Computed values

Q: What does HSE06 give for BaCeCu2Cl8 (P-3)?
A: The theoretical minimum direct band gap is 1.50 eV, the theoretical band gap including spin-orbit coupling is 1.31 eV and the theoretical E_g^dir (with SOC) is 1.32 eV.

Q: What does HSE06 give for orthorhombic Ba₄RuIr₂O₁₀ (Cmc2₁)?
A: The theoretical minimum direct band gap is 1.35 eV.

Task: estimate the HSE06 result for orthorhombic AlCm₃S₆ (Cmc2₁).
Answer: theoretical minimum direct band gap 3.08 eV and theoretical band gap including spin-orbit coupling 2.99 eV

Q: What does HSE06 give for orthorhombic Cs₄Mg₂PbSn (Amm2)?
A: The theoretical minimum direct band gap is 0.52 eV, the theoretical band gap including spin-orbit coupling is 0.45 eV and the theoretical E_g^dir (with SOC) is 0.52 eV.

Task: estimate the HSE06 result for monoclinic K₃TeF₇ (Cm).
Answer: theoretical minimum direct band gap 5.90 eV, theoretical band gap including spin-orbit coupling 5.55 eV and theoretical E_g^dir (with SOC) 5.70 eV

Q: What does HSE06 give for triclinic C₂₀H₂₂F₄I₂N₄O₂ (P-1)?
A: The theoretical minimum direct band gap is 4.22 eV, the theoretical band gap including spin-orbit coupling is 3.88 eV and the theoretical E_g^dir (with SOC) is 3.97 eV.

Q: What does HSE06 give for C26H24CoN2O12 (P-1)?
A: The theoretical minimum direct band gap is 3.48 eV.

Q: What does HSE06 give for cubic TaTcIrGa (F-43m)?
A: The theoretical minimum direct band gap is 0.94 eV, the theoretical band gap including spin-orbit coupling is 0.21 eV and the theoretical E_g^dir (with SOC) is 1.01 eV.

Task: estimate the HSE06 result for monoclinic LiCuCrF₆ (C2/c).
Answer: theoretical minimum direct band gap 3.87 eV

Task: estimate the HSE06 result for tetragonal AcVO₄ (I4₁/amd).
Answer: theoretical minimum direct band gap 4.74 eV, theoretical band gap including spin-orbit coupling 4.65 eV and theoretical E_g^dir (with SOC) 4.74 eV

Task: estimate the HSE06 result for monoclinic ordered CuGaSe₀.₅S₁.₅ (C2).
Answer: theoretical minimum direct band gap 1.94 eV and theoretical band gap including spin-orbit coupling 1.94 eV
Experiment gives CuGaSe0.5S1.5 (alloy, I-42d) an optical gap of 2.14 eV (absorption).

Q: What does HSE06 give for orthorhombic AgCu₄F₇ (Imm2)?
A: The theoretical minimum direct band gap is 1.59 eV.